beta-gallium oxide, substitutional zinc on the gallium site (Zn_Ga), charge 0, spin 1/2, on the Ga site with 4 O at a mean 1.84 Å, about Cs symmetry, nucleus: Zn with 4 O at 1.89 to 2.02 Å, part of the defect, 2.02 Å from the atom with the most spin; DD-PBE0 on HSE06 geometries; zinc-67 nuclear quadrupole coupling constant (NQCC): 27.6 MHz; local spin population from Voronoi analysis: 0.013 electrons
silver (Ag) in #225, cleavage fracture on (100) planes, cleaved between atomic layers spaced 2.05 Å apart; DFT-r2SCAN (remark: not checked against measurements); Griffith work of fracture after relaxation in a 1×1 in-plane cell (both fracture surfaces together): 2.02 J m-2; unrelaxed work of separation (both surfaces combined): 2.03 J m-2; ideal cleavage strength (rigid separation): 12.5 GPa; displacement jump at peak traction: 0.6 Å; rigid separation energy per cut bond: 0.27 eV
gas-phase dissociation Si(nPr) → Si + nPr; B2GP-PLYP-D3(BJ)//ωB97X-D3(BJ) (remark: not checked against measurements); bond strength (BDE, 0 K): 2.77 eV
adsorbed Mo(NH2)Br2 on β-phase Mo2N(001) with a mixed Mo–N termination; rev-vdW-DF2 (remark: this method missed its lab check; some starts fell apart, so it may be short-lived); reaction energy to form it from solid molybdenum and gaseous HBr, NH3 and H2: -3.92 eV
Ce-substituted InGaZnO4 (R3m, 25% of the Ga sublattice, 3.1×10²¹ cm⁻³), non-SOC calculation, crystal with distinct Ga and Zn layers, ordered array of charge-neutral dopants, undoped lattice constants from r2SCAN; DFT-r2SCAN (remark: not checked against measurements; its carriers are neither clearly free nor bound; the conduction band edge is ill-defined); ΔE on doping (lowest sublevel of the split CB edge, majority spin): -0.016 eV; spectral weight carried by the lowest component of the split majority-spin conduction band edge: 64 %; majority-spin energy shift due to doping of the second-lowest-lying level of the split conduction band bottom: 1.212 eV; spectral weight of the second-lowest level into which the conduction band edge splits (majority spin): 20 %
an isolated pair of neutral Al and Pt atoms, lowest electronic state found, spin-unrestricted; scalar-relativistic PBE0 (remark: unlike r2SCAN's); N_α − N_β at R = 1 Å: 1
amorphous HfO2 with 6.7 OH per nm², reaction O-H* + HfCp2Me2 → O-Hf(C5H5)Me2* + CpH (HfCp2Me2 = bis(cyclopentadienyl)dimethylhafnium) at a full inhibitor layer of trimethoxy(propyl)silane (bound by Si(nPr)(OMe)3 + H* → SiC5H13O2* + CH4O; 2.5 per nm²), less one molecule per cell,, 1.19 nm² cell, gas at 10 Pa; transition-state theory on optB88-vdW//r²SCAN+rVV10 (remark: not checked against measurements; from a constrained structure, not a true saddle; one patch of a glass that a learned potential made; with estimated vibrations); log10(net TOF / s⁻¹) at 150 °C, without competing reactions: -21.3; log10(net TOF / s⁻¹) at 250 °C, without competing reactions: -17.4; log10(net TOF / s⁻¹) at 350 °C, without competing reactions: -15.0
an adlayer of Cp on Si-terminated MnP-type RhSi(011) (axes b < a < c), 1.58 nm² cell; rev-vdW-DF2; Φ at 5.1 adsorbates per nm²: 4.24 eV; mean Bader charge per adsorbate at 5.1 per nm²: -0.60 e
electron-attachment-induced fragmentation of vapor-phase IrOF4 into IrOF3⁻ and neutral F; PBE0-D3(BJ)//ωB97X-D3(BJ) (remark: not checked against measurements; a ground state's spin is unsure); thermochemical threshold E_th(0 K): -1.51 eV
bixbyite indium oxide in #206, substitutional nitrogen on the oxygen site (N_O), charge 0, spin 1/2, about C1 symmetry, nucleus: In with 5 O at 2.17 to 2.21 Å and 1 N at 2.19 Å, 2.19 Å from the atom with the most spin; DD-PBE0 on HSE06 geometries (remark: the isotropic part lacks core polarization); indium-115 isotropic HFC constant: -162 MHz; b(¹¹⁵In) (A∥ = a + 2b): -2.37 MHz
gaseous MnCl; PBE0-D3(BJ); total dipole moment: 2.85 D; ε_HOMO: -5.83 eV; theoretical E_LUMO − E_HOMO: 3.35 eV; vibrational zero-point energy: 2.3 kJ/mol; absolute entropy at 298 K (standard state): 254 J/(mol K); calculated harmonic wavenumber of the strongest IR absorption band: 379 cm⁻¹
S at the Σ11 (113)[1-10] symmetric tilt grain boundary of fcc Ir, 0.86 nm² per solute atom; DFT-PBEsol (remark: the same calculation in r2SCAN missed its lab check); segregation energy at the preferred site with respect to the substitutional position in bulk Ir (negative = exothermic): -0.88 eV
Be-substituted wurtzite Al0.75Sc0.25N, 18.8% on cation sites, with 6.25% of N sites vacant to compensate, zero stress, one Al27Sc12Be9N45 special quasirandom structure (SQS); DFT-HSE06 (remark: not checked against measurements); lattice constant a: 3.245 Å; unit-cell edge c: 4.799 Å
Zn_i in Si-rich a-SiN:H with 13 at.% H, q = 0, mean over supercells; r²SCAN+rVV10 on r²SCAN geometries (remark: not checked against measurements; the glass is a bond-switching model); effective migration barrier over 10 Å, measured from the lowest site: 2.34 eV
hydroxylated α-Al2O3(0001) surface with 15.3 bridging OH groups per nm², C atom (bonded to H and 2 C; one of 5 alike) of intact adsorbed MgCp2, adsorption density 0.73 nm⁻²; r²SCAN ΔSCF on r²SCAN+rVV10 geometries (remark: not checked against measurements; partly dissociated, with a bond stretched by over 18%); C 1s binding energy minus that of C bonded to H, 2 C and Mg in gaseous MgCp2: -2.78 eV; initial-state part of the C 1s shift (relative to C bonded to H, 2 C and Mg in gaseous MgCp2): -1.77 eV; final-state (screening) part of the C 1s shift (relative to C bonded to H, 2 C and Mg in gaseous MgCp2): -1.01 eV
gaseous SiF2(OSiH3), name: difluoro(siloxo)silicon; ωB97M-V//ωB97X-D3(BJ); Si 3s contribution to the orbital occupied by the extra electron at the optimized anion geometry: 40 %; Si 3p contribution to the orbital occupied by the extra electron at the optimized anion geometry: 38 %; F 2p contribution to the orbital occupied by the extra electron at the optimized anion geometry: 13 %; O 2p contribution to the orbital occupied by the extra electron at the optimized anion geometry: 4 %; root-mean-square orbital radius r_rms of the excess electron (relaxed anion): 1.6 Å
amorphous Ga-Zn oxide (Ga:Zn = 1:1), O atom (bonded to 2 Ga and 2 Zn at 1.91 to 2.25 Å), defect-free, quenched sample 2; LAK on r²SCAN geometries (remark: such values missed their lab check; a learned potential made the glass); ¹⁷O C_Q: 2.27 MHz
am-InGaZnO4, O atom (bonded to 1 In, 1 Ga and 2 Zn; 3.45 Å from the defect) at an O vacancy (charge 0; the missing O was bonded to 1 In, 1 Ga and 1 Zn; nearest metals In at 1.4 Å, Ga at 1.6 Å, Zn at 2.3 Å, Zn at 2.8 Å and Zn at 3.0 Å); HSE06 on r²SCAN geometries (remark: such values missed their lab check; a learned potential made the glass); ¹⁷O C_Q: 3.18 MHz
wurtzite-type AlN with lutetium substituted on 50% of the cation sites, zero stress, one Al24Lu24N48 special quasirandom structure (SQS); r²SCAN+rVV10; effective CN of Al: 3.9; mean bond length at Al sites: 1.922 Å; effective CN of Lu: 4.1; mean bond length at Lu sites: 2.187 Å; effective CN of N: 3.5; mean bond length at N sites: 2.012 Å
second intermediate in the aqueous oxidation of the Si-Si bond of Si(OH)3-SiH3 (a cluster model of silicon) by H2O2, 3 further explicit waters, etchant at 1 mol/L, multistep oxidation; at this point: adduct; B3LYP-D4/C-PCM; silicon–silicon separation along the bond to the leaving group: 2.351 Å
Ti in place of one Ru atom 3.0 Å below the Ru(10-10) surface; rev-vdW-DF2; height of Ti relative to the top atomic plane of the clean surface: -2.99 Å; off-centre displacement of the titanium atom: 0.02 Å; distance from the titanium atom to its nearest ruthenium neighbor: 2.65 Å; net Bader charge of Ti: 1.28 e; largest shift in a host atom's position: 0.03 Å
w-aluminum nitride, substitutional iron on the aluminum site (Fe_Al), most stable geometry for each charge state; DFT-HSE06 (remark: not checked against measurements); Ω_rel at q = 0: 2.7 Å^3; slope of the defect formation energy versus biaxial strain in the (001) plane (tensile positive) for charge state 0: -56 meV/%; ∂E_form/∂ε for [100] uniaxial loading with free lateral relaxation, tensile strain positive, charge 0: -20 meV/%
N(CH3)3 on Al/Rh-terminated RhAl(110); rev-vdW-DF2 (remark: this method missed its lab check); binding energy to the surface (negative if bound): -1.03 eV; ΔE_f (vs. CH4(g), NH3(g), H2(g)): 1.60 eV
gas-phase electron-impact dissociative ionization ZrCl4(AsH3) + e⁻ → Cl⁺ + ZrCl3(AsH3) + 2e⁻; PBE0-D3(BJ)//ωB97X-D3(BJ) (remark: not checked against measurements); thermochemical threshold E_th(0 K): 17.66 eV
In-site Si near the a-HfO2/a-In2O3 interface, depth in a-In2O3 = 3.1 Å, relative to interface 1; TASK (remark: one site in one model; one charge is only metastable; the glass itself may hold the carrier; includes a wider rearrangement of the stack; the same calculation in HSE06 missed its lab check); +2/+1 CTL referenced to the VBM of amorphous In2O3: -0.26 eV
cubic strontium titanate, substitutional tungsten on the titanium site (W_Ti), chemical potentials referenced to the elemental phases; rev-vdW-DF2 with HSE06 band edges (remark: not checked against measurements); defect formation energy E^f for a mid-gap Fermi level: 0.95 eV; most stable charge state with the Fermi level at midgap: 2 e
zinc blende gallium phosphide, phosphorus self-interstitial (P_i), most stable geometry for each charge state; DD-r²SCAN (remark: not checked against measurements); charge-state -1 relaxation volume, Fermi level pinned to the valence band edge: 22.7 Å^3; ΔV_rel (q = -1, E_F = E_C): 25.5 Å^3; biaxial strain coefficient of the defect formation energy ((001) plane, tensile positive), lowest value over all orientations, charge state -1, Fermi energy at the valence-band edge: -231 meV/%; maximum dE_f/dε over defect orientations for biaxial tensile strain in the (001) plane, q = -1, E_F at the VBM: -38 meV/%; strain derivative of the defect formation energy for uniaxial stress along [110] (tensile strain positive), charge state -1, E_F at the VBM, minimum over defect orientations: -113 meV/%; formation energy change per unit tensile strain under [110] uniaxial stress, highest value over orientations, q = -1, E_F at the valence band maximum: -19 meV/%
otherwise hydrogen-covered silicon (110) face, band of the bend of GeH bonded to Ge and two Si (2 modes per cell) at the reacting site before the step Cl* + H* → HCl(g) (at two bonded surface atoms (Ge-Cl and Ge-H)), A_cell = 1.3 nm²; DFT-PBEsol; harmonic band position averaged over modes with intensities as weights: 542 cm⁻¹
reaction SiH* → H* + Si* on Si-terminated HfSi(210) (axes b < c < a); RPBE//rev-vdW-DF2 (remark: not checked against measurements); reaction energy E_rxn, non-interacting separate adsorbates: -0.07 eV
amorphous indium gallium zinc oxide with an atomic ratio of In:Ga:Zn = 2:1:1, In atom (bonded to 6 O; 3.64 Å from the defect) at interstitial H (charge -1; as a hydroxyl; nearest metals Ga at 2.4 Å, Ga at 2.7 Å, In at 2.7 Å, Ga at 2.8 Å and Ga at 3.1 Å); DFT-r2SCAN (remark: such values missed their lab check, which had only other elements; a learned potential made the glass; the structure isn't a minimum in HSE06; it may ionize in a larger cell; metals trap two of the electrons, and in HSE06 such forms are almost never as stable as charge +1; the sign means little, as η is near 1); ¹¹⁵In quadrupole coupling C_Q (eQV_zz/h): -193 MHz; quadrupolar asymmetry parameter η_Q: 0.93
cation-codoped polar orthorhombic HfO2 containing Al (3.12% of cation sites) and Ta (3.12% of cation sites), zero stress, one Hf30AlTaO64 special quasirandom structure (SQS); DFT-HSE06 (remark: not checked against measurements); theoretical E_gap (counting any defect levels): 5.36 eV
Ga-Zn-O in the amorphous phase (Ga:Zn at. ratio 5:1), Ga atom (with a share of the trapped electrons; neighbours O at 1.90, 1.92 and 1.93 Å; nearest metal Ga at 2.45 Å; 1.87 Å from the defect) at an O vacancy (charge 0; the missing O was bonded to 3 Ga; nearest metals Ga at 1.5 Å, Ga at 1.9 Å, Ga at 2.5 Å, Ga at 3.1 Å and Ga at 3.5 Å); r²SCAN ΔSCF (remark: not checked against measurements; a learned potential made the glass); ΔE_B(Ga 2p) with respect to the pristine-film Ga average: -0.52 eV